Simulation summary

[PBEsol] tetragonal TaPd4 [I4/m]: volume = 14.9 Å³/atom
[MACE-MPA-0 (machine-learned potential)] TaCu2 [Fmmm]: volume = 14.1 Å³/atom
[MACE-MPA-0 (machine-learned potential)] tetragonal Zn3HfSnO7 [I4mm]: volume = 13.1 Å³/atom
[GFN1-xTB (tight binding)] rhombohedral Pb3MgSe4 [R-3m], -0.75% [1-100] uniaxial strain: volume = 24.4 Å³/atom
[PET-MAD-S 1.6 (machine-learned potential)] Ruddlesden-Popper Sr2SnO4 [I4/mmm], at 3 GPa: volume = 14.5 Å³/atom
[PBEsol] tetragonal LaAuSe [P4/nmm]: volume = 26.2 Å³/atom
[PBEsol] monoclinic Al5InNP3As2 [Pm]: volume = 20.0 Å³/atom
[PET-OMAD-S (machine-learned potential)] tetragonal ordered AuIn0.5Ga0.5Te2 [I-42m]: volume = 31.3 Å³/atom